{"formula": "[TaF3(OH)2(H2O)] in aqueous solution", "case": "octahedrally coordinated, singlet spin state", "xc": "B3LYP-D4/C-PCM with no outer waters", "highest normal-mode frequency (harmonic) [1/cm]": 3876}
{"formula": "amorphous SiO2 with 4.1 OH groups/nm²", "case": "C atom (in a molecule with no bond to the surface; bonded to 3 H and O) of intact adsorbed SiMe3(OMe), adsorbed at an areal density of 0.69/nm²", "xc": "r2SCAN on r2SCAN+rVV10 geometries", "remark": "one small patch, and a learned potential made the glass; the surface is metastable, as it has a lower form", "ground-state Bader charge of C [e]": 0.55, "QTAIM charge of C in the presence of the core hole, including the hole's charge [e]": -0.58, "increase in the adsorbate's Bader electron population with the core hole (an overestimate of the charge transfer)": 0.07}
{"formula": "Nb in place of one Mo atom 4.4 Å below the Mo(110) surface", "xc": "RPBE on rescaled rev-vdW-DF2 geometries", "remark": "the same calculation in rev-vdW-DF2 missed its lab check on pure metals", "energy to replace one molybdenum atom with niobium using the elemental solids as reservoirs [eV]": -0.39}
{"formula": "[TiF5(H2O)]− in water", "case": "octahedrally coordinated, singlet spin state", "xc": "B3LYP-D4/C-PCM with no outer waters", "shortest Ti–F bond length [Å]": 1.814, "Ti–F bond length (max) [Å]": 1.860, "Ti–OH2 bond length [Å]": 2.244}
{"formula": "oxygen vacancy in a stack of (010)-oriented monoclinic ZrO2 between two TiN(001) electrodes", "case": "3-fold Zr-coordinated site in m-ZrO2, 9.8 Å from the electrode's outermost plane at interface 1, 9.2×10¹³ cm⁻²", "xc": "LAK", "remark": "one site in one model; not checked against measurements", "E_f at the electrode's EF (O2 molecule reference) [eV]": 6.44, "scavenging energy to move this site's O into the electrode (negative if favourable) (on an inner site of the electrode's N in its middle plane, which is pushed towards the interface or into it) [eV]": 8.07, "gettering energy of this site's O at pre-existing N vacancies in the electrode (negative = favorable) [eV]": 1.97, "energy to move O from this site to the nearer interface (negative if favorable) [eV]": 0.86}
{"formula": "clean (10-10) face of GaN", "case": "reaction NH2N(CH3)2(g) → NH2* + N(CH3)2* (dissociative adsorption; NH2 goes to the N atom and N(CH3)2 to the Ga atom) at two top atoms that surface each other across a trough (bare Ga and bare N), surface cell area 1.32 nm²", "xc": "transition-state theory on ωB97M-V//r2SCAN+rVV10", "remark": "r2SCAN+rVV10 missed its lab check on barriers", "log rate (base 10, s⁻¹ per free site) with the gas at 1 Torr as the initial state, at 700 °C": -3.0, "log rate (base 10, s⁻¹ per free site) with the gas at 1 Torr as the initial state, at 900 °C": -2.1, "log rate (base 10, s⁻¹ per free site) with the gas at 1 Torr as the initial state, at 1100 °C": -1.5, "log10 k (s⁻¹) for barrier crossing from the adsorbed state, 700 °C": -1.1, "log10 k (s⁻¹) for barrier crossing from the adsorbed state, 900 °C": 1.7, "log10 k (s⁻¹) for barrier crossing from the adsorbed state, 1100 °C": 3.6}
{"formula": "a-HfO2/a-In3GaZn2O8 stack", "case": "the stack's interface 1", "xc": "DFT-HSE06", "remark": "one small model of the interface; this method missed its lab check", "valence band offset, VBM of amorphous In3GaZn2O8 minus VBM of amorphous HfO2 [eV]": 0.42, "conduction band offset, EC(a-HfO2) − EC(a-In3GaZn2O8) [eV]": 2.88}
{"formula": "polar Pca2₁ HfO2 containing Sc on 6.25% of cation sites together with compensating O-site vacancies on 1.56% of O sites", "case": "film orientation (111), -1% biaxial strain, Hf30Sc2O63 simulation cell, one quasi-random structure", "xc": "DFT-PBEsol", "remark": "not checked against measurements", "a lattice parameter [Å]": 5.195, "lattice constant b [Å]": 4.995, "lattice constant c [Å]": 5.046}